Calculations on an orthorhombic Bi1 In1 O3(1 0 0) slab in No. 33 (slab thickness = 8.9 Å) with HSE06 yield an average nearest-neighbour interatomic distance of 2.101 Å, a film thickness (nucleus to nucleus) of 8.282 Å and a min. internuclear distance of 2.019 Å. Calculations on a monoclinic Ge1 Ni2 V1(0 1 0) slab in No. 11 (slab thickness = 7.6 Å) with r2SCAN yield an average nearest-neighbour interatomic distance of 2.375 Å, a film thickness (nucleus to nucleus) of 6.115 Å and a min. internuclear distance of 2.308 Å.